Calculated properties

According to HISS, As on N's site in β-Si3N4 in P63/m (on the N site with 3 Si neighbours at a mean 1.74 Å, net spin 1 μB at charge -1 and 0 μB at charge -2, in a metastable form at charge -1) (remark: one charge is never the lowest (negative U); such values missed their lab check) has a vertical emission energy for radiative capture of an electron by the defect in charge state -1 of 1.30 eV, a vertical photoionization energy for electron emission from charge state -2 of 3.35 eV, an E_em for hole capture at q = -2 (vertical, if radiative) of 3.28 eV and an E_abs for hole photoemission to the valence band from q = -1 (vertical) of 5.32 eV.
At the r2SCAN level, B_{i} in baddeleyite-type HfO2 (net spin 1 μB at charge +2 and 0 μB at charge +1, in a metastable form at charge +2) (remark: one charge is never the lowest (negative U); such energies were too low in their lab check) shows a vertical emission energy for radiative capture of an electron by the defect in charge state +2 of 0.93 eV and a vertical photoionization energy for electron emission from charge state +1 of 3.62 eV.
At the HISS level, interstitial Ag in α-quartz SiO2 in P3221 (net spin 0 μB at charge +1 and 1 μB at charge 0) (remark: one charge is never the lowest (negative U); such values missed their lab check) shows a vertical emission energy for radiative capture of an electron by the defect in charge state +1 of 0.50 eV, a vertical photoionization energy for electron emission from charge state 0 of 4.41 eV, an E_em for hole capture at q = 0 (vertical, if radiative) of 4.57 eV and an E_abs for hole photoemission to the valence band from q = +1 (vertical) of 8.48 eV.
According to r2SCAN, interstitial Pt in 4H-SiC in P63mc (net spin 1 μB at charge +1 and 0 μB at charge 0) (remark: such energies were too low in their lab check) has a vertical emission energy for radiative capture of an electron by the defect in charge state +1 of 1.33 eV, a vertical photoionization energy for electron emission from charge state 0 of 2.26 eV, an E_em for hole capture at q = 0 (vertical, if radiative) of 0.35 eV and an E_abs for hole photoemission to the valence band from q = +1 (vertical) of 1.28 eV.
At the DD-r2SCAN level, S on O's site in monoclinic ZrO2 in P21/c (on the O site with 3 Zr neighbours at a mean 2.09 Å, net spin 0 μB at charge +2 and 1 μB at charge +1) (remark: it has rearranged away from the named sites; a lower electronic state was found; one charge is never the lowest (negative U); such values missed their lab check) shows a vertical emission energy for radiative capture of an electron by the defect in charge state +2 of 0.90 eV and a vertical photoionization energy for electron emission from charge state +1 of 5.51 eV.
According to HSE06, C_{i} in corundum (Al2O3) (net spin 1 μB at charge +1 and 0 μB at charge 0, in a metastable form at charge +1) (remark: one charge is never the lowest (negative U); such energies were too low in their lab check) has a vertical emission energy for radiative capture of an electron by the defect in charge state +1 of 2.92 eV, a vertical photoionization energy for electron emission from charge state 0 of 5.86 eV, an E_em for hole capture at q = 0 (vertical, if radiative) of 2.26 eV and an E_abs for hole photoemission to the valence band from q = +1 (vertical) of 5.19 eV.